Simulation summary

compound	space group	system	theory	remark	isotropic ¹⁷⁷Hf hyperfine coupling a [MHz]	axial ¹⁷⁷Hf hyperfine coupling b (A∥ = a + 2b) [MHz]
monoclinic hafnium oxide	-	Os atom occupying a Hf lattice site (Os_Hf), charge -1, spin 1/2, about C1 symmetry, nucleus: Hf with 7 O at 2.05 to 2.23 Å, 3.16 Å from the atom with the most spin	PBEsol on HSE06 geometries	hardly checked against measurements for such a metal; the isotropic part lacks core polarization	23.9	0.63
HZO	Pc, No. 7	O–Si complex (O_i–Si_Hf), polar orthorhombic phase, Hf and Zr in alternate (001) planes, charge -1, spin 1/2, about C1 symmetry, nucleus: Hf with 7 O at 2.04 to 2.22 Å, 3.42 Å from the atom with the most spin	PBEsol on HSE06 geometries	this charge is never the stable one; the isotropic part lacks core polarization	-8.58	1.37